DFT results

[DFT (r2SCAN)] Co3PdO6 in P2/m: formation energy per atom = -1.01 eV/atom
[DFT (r2SCAN)] TiTaN in P3m1: formation energy per atom = -1.25 eV/atom
[DFT (r2SCAN)] LuYO2(O2) in Cm: formation energy per atom = -3.20 eV/atom
[DFT (r2SCAN)] ordered Cd0.2Zn0.8O in Cmc21: formation energy per atom = -1.54 eV/atom
[DFT (r2SCAN)] Th2Co6B in Fm-3m: formation energy per atom = -0.08 eV/atom
[DFT (r2SCAN)] Cu12Al3Si in P4/mmm: formation energy per atom = -0.16 eV/atom
[r²SCAN+rVV10] As2Te3 in Pnma: formation energy per atom = 0.04 eV/atom; vs observed: As2Te3 (C2/m): formation enthalpy -9 kcal/mol (298 K)
[DFT (r2SCAN)] Ni2AlSi3 in P-4m2: formation energy per atom = -0.48 eV/atom
[DFT (r2SCAN)] AcGe3 in P63/mmc: formation energy per atom = -0.45 eV/atom
[r²SCAN+U] W2O5 in P2/m: formation energy per atom = -2.08 eV/atom; vs observed: W2O5 (phase not stated): formation enthalpy -2.093 eV/atom (298 K)
[r²SCAN+U] LiMnSnO4 in Imma: formation energy per atom = -2.05 eV/atom
[r²SCAN+rVV10] NaB3H8 in Pmmn: formation energy per atom = -0.21 eV/atom
[HSE06+D3] SrSnS3 in Pnma: formation energy per atom = -1.35 eV/atom
[r²SCAN+U] Sr2CaCu6(BO3)6 in C2: formation energy per atom = -2.18 eV/atom
[DFT (r2SCAN)] Sc12Ni6Al in Im-3: formation energy per atom = -0.35 eV/atom
[vdW-DF-cx] SnTe2 in P-3m1: formation energy per atom = -0.13 eV/atom
[DFT (r2SCAN)] BaPd2In3 in P6/mmm: formation energy per atom = -0.60 eV/atom
[DFT (r2SCAN)] Mg16Al12Sn in I-43m: formation energy per atom = 0.01 eV/atom
[r²SCAN+rVV10] SrGaGeH in P3m1: formation energy per atom = -0.61 eV/atom
[r²SCAN+D4] Bi3AsTe6 in R3m: formation energy per atom = -0.18 eV/atom
[r²SCANh] CaHf(BO3)2 in R-3: formation energy per atom = -3.22 eV/atom
[r²SCAN+rVV10] Y3TaO7 in C2221: formation energy per atom = -3.77 eV/atom
[r²SCAN+U] Ni3AlO6 in R3: formation energy per atom = -1.53 eV/atom
[vdW-DF-cx] BiInS3 in P21/m: formation energy per atom = -0.50 eV/atom